First-principles data

the reaction Al(CH3)3* → Al(CH3)2* + CH3* on Al-terminated RuAl(100) precovered with 2.5 (EtCp) per nm², 1.61 nm² cell
functional: RPBE//rev-vdW-DF2
remark: the barrier may be far too high, as the path may not begin at the reactant's lowest pose; the saddle has no imaginary mode on a rigid slab; the layer rearranges into a higher form than its reference, and a lower one may exist; the search may have missed a lower arrangement of the layer; it binds differently on the clean surface; the clean surface's cell may differ in width
change in transition-state energy from the clean surface, with both energies relative to the gas: 1.90 eV

reaction IrCl3* + Si* → IrCl2* + SiCl* on Ir(111) precovered with 7.8 Si per nm², lateral cell area: 1.03 nm²
functional: RPBE//rev-vdW-DF2
remark: the surface itself rearranges; a pose with a barely broken bond is lower; an adsorbed state may be short-lived; it may split as it lands; only an estimate, as no saddle converged; the top lies below the separated reactants or products
activation barrier with respect to the separately adsorbed reactants: -0.03 eV

aqueous-phase scission of the silicon–germanium bond in Si(GeH3)(OH)2-GeH3 (a molecular model for SiGe) by the OH⁻ ion, 2 additional explicit water molecules, 1 M etchant, associative mechanism
functional: ωB97M-V/C-PCM//B3LYP-D4
remark: this method missed its lab check
Gibbs free energy of association of the separated reactants into the reactant complex at 25 °C: -35.4 kJ mol⁻¹
activation free energy from the separated reactants to the first transition state (Si–O bond formation) at 25 °C: 14.8 kJ mol⁻¹
Gibbs free energy at 25 °C of adduct intermediate Int1 referenced to the infinitely separated reactants: -27.0 kJ mol⁻¹
Gibbs free energy of the second intermediate (bond cleaved, new group on the central atom) relative to the separated reactants at 25 °C: -69.6 kJ mol⁻¹
Gibbs free energy of TS3 (H transfer) relative to the separated reactants at 25 °C: -57.9 kJ mol⁻¹
free energy of the product complex with respect to the isolated reactants at 25 °C: -121.6 kJ mol⁻¹

alpha-Al2O3 (R-3c), Hg on Al's site, charge +1, spin 1, about C3 symmetry, nucleus: Al with 6 O at 1.83 to 2.03 Å, 2.82 Å from the atom with the most spin
functional: PBEsol on HSE06 geometries
remark: the isotropic part lacks core polarization
isotropic hyperfine parameter a for ²⁷Al: -5.32 MHz
b(²⁷Al) = (A∥ − A_iso)/2: 0.23 MHz

one boron atom introduced into the amorphous WSi2 structure, one simulation cell, top saddle of the lowest-energy percolating diffusion path, with Si at 1.96 Å and W at 2.08, 2.13, 2.18 Å, ZPE neglected
functional: PBEsol on rescaled r2SCAN geometries
remark: not checked against measurements; for H in metallic glasses such barriers are mostly above the measured ones; a learned potential made the glass
Q_perm per atom, from α-rhombohedral B: 2.08 eV

bare rutile SnO2(110), etch step *Sn + *OH + HF(g) → *Sn-F + H2O(g) (HF turning OH into H2O; once the site has reacted with 1 HF), 1.29 nm² cell
functional: r2SCAN+rVV10
remark: sensitive to the slab's thickness
change in outward dipole moment per cell after the reaction step and removal of any gaseous product, relative to the surface before the step: -0.41 e Å

HfO2 (Pca21), Ta on Hf's site next to Y on Hf's site, charge +1, spin 1/2, about C1 symmetry, nucleus: O with 3 Hf at 2.05 to 2.28 Å, 2.38 Å from the atom with the most spin
functional: HSE06
remark: the electron may be partly the host's own
isotropic ¹⁷O HFCC: -35.7 MHz
¹⁷O dipolar hyperfine coupling T (A∥ = a_iso + 2T): -42.4 MHz
¹⁷O NQCC: -4.21 MHz
electric field gradient asymmetry parameter: 0.51
spin-up minus spin-down electron count in the atom's Voronoi cell: 0.257 electrons
s-orbital spin population in the atom's PAW sphere: 0.006 electrons

amorphous InGaZnO_x (In/Ga/Zn molar ratio 3/2/1), O atom (bonded to 1 In and 2 Ga; 2.38 Å from the defect) at interstitial H (charge -1; as a hydroxyl; nearest metals In at 2.6 Å, Ga at 2.6 Å, In at 2.6 Å, In at 2.6 Å and Ga at 2.9 Å)
functional: HSE06 on r2SCAN geometries
remark: such values missed their lab check; a learned potential made the glass; it may ionize in a larger cell; metals trap two of the electrons, and in HSE06 such forms are almost never as stable as charge +1
¹⁷O NMR quadrupolar coupling parameter C_Q: 4.13 MHz

hydroxylated hexagonal La2O3(0001) at a coverage of 10.0 OH per nm², reaction O-La(iPrCp)2* + H2O → O-La(iPrCp)(OH)* + iPrCpH (co-reactant's ligand exchange; following O-H* + La(iPrCp)3 → O-La(iPrCp)2* + iPrCpH; the grafted La is bonded to one O and two OH of the surface), lateral cell area of 1.20 nm²
functional: HSE06-D3(BJ)//r2SCAN+rVV10
remark: r2SCAN+rVV10 missed its lab check on barriers; the barrier may be largely the molecule's release from another site; the path ends above the lowest product, and the step's own rise may be far lower
ΔE‡_overall, largest rise from any state to a subsequent one, desorption step included: 1.93 eV

excess Ir atom in non-crystalline GeSe, defect charge 0, energetically preferred site of each cell, arithmetic mean over cells
functional: r2SCAN
remark: a learned potential made the glass; charge or spin leaves the guest in some cells; an electronic state is unsure
QTAIM charge of Ir: -0.43 e
total spin moment of the cell: 1 μB

reaction Cu(hfac)(cod)* → Cu(cyclo[CCH2CH2CHCHCH2CH2CH])(hfac)* + H* on Al-terminated θ-CuAl2(001) precovered with 21.9 Cu per nm², 1.83 nm² cell, cod: 1,5-cyclooctadiene, hfac: hexafluoroacetylacetonate
functional: r2SCAN+rVV10//rev-vdW-DF2
remark: the same calculation in rev-vdW-DF2 missed its lab check on clean surfaces' barriers; the surface itself rearranges; the layer rearranges into a lower form than its reference; an adsorbed state may be short-lived; it may split as it lands; counts from the reactant's rearranged layer; the layer is metastable
forward barrier Ea,fwd, referenced to the adsorbed reactant: 0.77 eV

galena (lead sulfide), chromium on the lead site, Δμi = 0 for all elements, relative to the elemental phases
functional: rev-vdW-DF2 with HSE06 band edges
remark: not checked against measurements
defect formation energy E^f for a mid-gap Fermi level: 0.64 eV
stable charge state q at midgap EF: 1 e

amorphous Ga-Zn oxide (Ga:Zn = 1:2), Zn atom (with a share of the trapped electrons; neighbours O at 2.02, 2.12 and 2.18 Å; nearest metal Ga at 2.40 Å; 1.76 Å from the defect) at an O vacancy holding one H (charge -1; as H on metal; the missing O was bonded to 2 Ga and 1 Zn; nearest metals Zn at 1.8 Å, Ga at 1.9 Å, Ga at 2.1 Å, Zn at 2.7 Å and Ga at 3.4 Å)
functional: r2SCAN
remark: not checked against measurements; a learned potential made the glass; metals trap two of the electrons, and in HSE06 such forms are almost never as stable as charge +1; without the cell's charged background, about 0.2 eV higher per unit of positive charge; with the core hole its sign may differ
initial-state Zn 1s core-level binding energy shift relative to the Zn average in the defect-free film: 0.77 eV
defect-induced initial-state shift in the Zn 1s binding energy of the same atom: 0.41 eV

polar orthorhombic (Pca21) HfO2 with In on 6.25% of the cation sites and compensating vacancies on 1.56% of the O sites, (001) film at +2% biaxial strain, one quasi-random Hf30In2O63 cell, uniform polarization reversal with oxygen crossing the cation planes, through Pbcm
functional: PBEsol
remark: not checked against measurements
polarization switching barrier: 180.4 meV per formula unit
E_reversed − E_initial (dopants fixed in place): 12.2 meV per formula unit
Ps = ΔP/2 along the c axis: 69.9 μC cm⁻²

Ge–O bond cleavage in Ge(OH)3-OGe(OH)3 (a cluster model of GeO2) by F⁻ in aqueous solution, 4 additional explicit water molecules, 1 M etchant, associative mechanism
functional: r2SCAN-D4/SMD//B3LYP-D4
remark: this method missed its lab check
free energy of the product complex with respect to the isolated reactants at 25 °C: -14.7 kJ mol⁻¹

one F atom replacing one O atom in amorphous In-Ga-Zn oxide (In:Ga:Zn atomic ratio 4:1:1), on a threefold-coordinated O site with In neighbors at 2.08, 2.12 and 2.13 Å in the pristine host
functional: HISS
remark: a learned potential made the glass; not checked against measurements; one site in one model; includes a lasting rearrangement of the glass
Fermi level, counted upwards from the conduction band minimum, at which the ion takes two electrons and parts into a neutral O vacancy and a distant ion (charge +1): 0.52 eV